Sr2NiCuAs2 (P-6m2), on the lattice of Sr2NiCuP2 by PBEsol (remark: doubtful: two programs disagree under PBEsol) → intraband plasma energy for polarisation parallel to the c axis 0.355 eV, product of resistivity and electron mean free path along the c direction 495.2 10⁻¹⁶ Ω m²